Calculated properties

r2SCAN predicts that cubic RbAgTa2O6 (Fm-3m, cubic) has a volume of 12.8 Å³/atom.
r2SCAN gives orthorhombic HgMoO4 (Pmn2_1, orthorhombic) a formation energy of -1.51 eV/atom.
r2SCAN predicts that hexagonal CaNi2Pt3 (P6/mmm, hexagonal) has a magnetic moment of 0.00 μB/atom.
r²SCAN+rVV10 predicts that RbLaSe3 (Pmmn) has a density of 4.91 g/cm³, an energy above competing phases of 52 meV/atom and a cohesive energy of 4.28 eV/atom.
r2SCAN predicts that tetragonal CeCoIrSi2 (I-4m2, tetragonal) has a magnetic moment of 0.01 μB/atom.
HSE06 predicts that monoclinic NaScTi2O6 (P2_1/m, monoclinic) has a static dielectric constant of 106.6.
r2SCAN predicts that tetragonal AgTh3AsO5 (P4/nmm, tetragonal) has a formation energy of -3.33 eV/atom.
phonons alone in r²SCAN, at 300 K predicts that tetragonal ZrSnPo (P4/nmm, tetragonal) has a mean free path of electrons at 300 K in r2SCAN of 19.1 nm.
r2SCAN predicts that trigonal La2YbSi2Te2 (P-3m1, trigonal) has a magnetic moment of 0.00 μB/atom.
r2SCAN predicts that monoclinic VO2F (Cc, monoclinic) has a theoretical band gap of 1.81 eV.
r2SCAN gives delafossite CuNbN2 an electronic permittivity of 16.53, a lowest optical vibration at Γ of 51 cm⁻¹ and a highest vibration at Γ, with the longitudinal shift of 777 cm⁻¹.
r2SCAN predicts that Li5Pt3Sb3 (P3m1) has a share of sunlight that a flat surface absorbs of 47 %, a plasmonic quality −ε1/ε2 at 633 nm of 0.16, a reflectance at 633 nm of 54 %, a transmittance of daylight through a film 10 nm thick of 55 %, a contrast of the reflectance between polarisations at 633 nm of 31 points and a ratio of the second-greatest to the greatest of the three principal plasma energies of 1.
r2SCAN gives tetragonal MgRh4Al3 (P4/mmm, tetragonal) a density of 7.93 g/cm³ and a states at Fermi level of 0.18 per eV per atom.
r²SCAN with independent particles and HSE06's gap, at long wavelengths gives orthorhombic K2PdH2 (Fdd2, orthorhombic) (gap: HSE06, wavelength: 589, thickness: 500) a long-wave refractive index by independent particles of 2.00 and a long-wave birefringence by independent particles of 0.303.
HSE06 gives orthorhombic SbAsO4 (Pnma, orthorhombic) an electronic permittivity of 3.27, a lowest optical vibration at Γ of 39 cm⁻¹ and a highest vibration at Γ, with the longitudinal shift of 947 cm⁻¹.
r2SCAN predicts that Sc2W2AlC2N (R-3m) has a volume of 12.3 Å³/atom.
r2SCAN gives tetragonal Ga2Al4Si5P5 (P-4m2, tetragonal) a formation energy of -0.40 eV/atom.
r2SCAN gives tetragonal SnS2 (I-42d, tetragonal) (temperature: 600, doping: 20) a ratio of the best axis's power factor to that of a mix of grains, with electrons of 1.07.
r²SCAN+rVV10 gives SiTe (R3m) (no spin) a density of 5.22 g/cm³, a cohesive energy of 3.42 eV/atom and a states at Fermi level of 0.031 per eV per atom.
HSE06 predicts that anti-PbCl2-type Cs2S has a theoretical band gap of 3.26 eV.
HSE06 predicts that rhombohedral K2Sc2Se3S (R3m, rhombohedral) has a theoretical band gap of 2.22 eV.
r²SCAN+rVV10 predicts that monoclinic LiSn2Se3 (C2/c, monoclinic) has a magnetic moment of 0.00 μB/atom.
harmonic phonons (r²SCAN+U, with PBEsol+U's Born charges) gives triclinic Li9Cr2F15 (P-1, triclinic) a lowest optical phonon at Γ (negative if imaginary) by r2SCAN+U of 90 cm⁻¹, a highest phonon at Γ without the LO shift by r2SCAN+U of 651 cm⁻¹, a lowest phonon among the waves that double the cell (negative if imaginary) by r2SCAN+U of 49 cm⁻¹, a most imaginary phonon (negative, or 0 if there is none) by r2SCAN+U of 0 cm⁻¹, a top of the phonon spectrum by r2SCAN+U of 663 cm⁻¹ and a mean phonon frequency by r2SCAN+U of 329 cm⁻¹.
r²SCAN+rVV10 gives tetragonal NaSrBiI2 (I4/mmm, tetragonal) a density of 5.51 g/cm³, an energy above competing phases of 15 meV/atom, a cohesive energy of 3.09 eV/atom and a states at Fermi level of 0.09 per eV per atom.
r²SCAN+rVV10 predicts that monoclinic La2C2I (C2/c, monoclinic) has a density of 6.00 g/cm³, an energy above competing phases of -99 meV/atom, a cohesive energy of 5.99 eV/atom and a states at Fermi level of 0.39 per eV per atom.
r²SCAN with the coupling to phonons gives Pt4Zn5Ge3 (P-43m) a Sommerfeld coefficient γ in r2SCAN of 23.91 mJ/(mol K²).
r²SCAN+rVV10 with independent particles and HSE06's gap, where absorption reaches 1 per μm gives SbO2 (Pnna) a photon energy at which absorption reaches 1 per μm of 3.51 eV.
r2SCAN predicts that trigonal Li7Ba3Au2 (P-3m1, trigonal) has a volume of 29.7 Å³/atom.
r2SCAN gives cubic AgRhS2 (Fd-3m, cubic) a density of 6.75 g/cm³, an energy above competing phases of 121 meV/atom and a cohesive energy of 3.90 eV/atom.
r²SCAN+rVV10 gives monoclinic Cd(OH)Br (C2/m, monoclinic) a volume of 16.9 Å³/atom.
isotropic Eliashberg theory in PBEsol predicts that cubic La6PbBi (Fm-3m, cubic) has a superconducting temperature by isotropic Eliashberg theory of 5.4 K.
DD-r²SCANH with spin-orbit coupling gives double perovskite Sr2AlTaO6 a theoretical band gap of 6.24 eV.